Within RPBE, V2AlC [P63/mmc] (MAX-phase structure, in tension along [0001], other stresses relaxed) (remark: not checked against measurements) is found to have an ε_eng at peak tensile stress of 20 %.
Within PBEsol, GeTe [R3m] (polar rhombohedral structure, in tension along [10-1-1], other stresses relaxed) (remark: not checked against measurements; the functionals may not fail in the same way) is found to have an ε_eng at peak tensile stress of 12.5 %.
Within RPBE, ZnO [#186] (WZ, [2-1-13] tension, other σ_ij = 0) (remark: not checked against measurements) is found to have an ε_eng at peak tensile stress of 20 %.
GaSb [#216] (under uniaxial tension along [211], all other stress components relaxed) was studied in RPBE (remark: not checked against measurements), where its ε_eng at peak tensile stress equals 17.5 %.
Within RPBE, MgAl2O4 [#227] (spinel, uniaxial-stress tension along [100]) (remark: not checked against measurements; in r2SCAN an instability sets in before the peak) is found to have an ε_eng at peak tensile stress of 20 %.
Within RPBE, CaO [#225] (under uniaxial tension along [111], all other stress components relaxed) (remark: not checked against measurements; in r2SCAN an instability sets in before the peak) is found to have an ε_eng at peak tensile stress of 40 %.
TiSi2 [P6222] (C40 structure, in tension along [2-1-10], other stresses relaxed) was studied in RPBE (remark: not checked against measurements), where its ε_eng at peak tensile stress equals 15 %.
Pd2Al3 [#164] (D5₁₃, tension along [2-1-10] with the transverse and shear stresses relaxed to zero) was studied in r2SCAN (remark: not checked against measurements; in r2SCAN an instability sets in before the peak), where its ε_eng at peak tensile stress equals 20 %.
Ni3Si [#221] (L12, pulled along [100], free to relax laterally and in shear) was studied in RPBE (remark: not checked against measurements; in r2SCAN an instability sets in before the peak), where its ε_eng at peak tensile stress equals 30 %.
CuI [#216] (under uniaxial tension along [111], all other stress components relaxed) was studied in r2SCAN (remark: not checked against measurements; the functionals may not fail in the same way), where its ε_eng at peak tensile stress equals 13.8 %.
Within r2SCAN, La2O3 [#164] (A-type, tensile strain applied along [2-1-10], all other stresses kept at zero) (remark: not checked against measurements; in r2SCAN an instability sets in before the peak) is found to have an ε_eng at peak tensile stress of 25 %.
Re [#194] (under uniaxial tension along [2-1-10], all other stress components relaxed) was studied in RPBE (remark: not checked against measurements; in r2SCAN the structure is unstable, or nearly so, even before it's strained; the structure may change to another form before the highest stress; earlier instabilities weren't tested), where its ε_eng at peak tensile stress equals 14.2 %.
PdSi [#62] (structure type MnP, lattice parameters b < a < c, [001] tensile test under uniaxial stress conditions) was studied in RPBE (remark: not checked against measurements), where its ε_eng at peak tensile stress equals 15 %.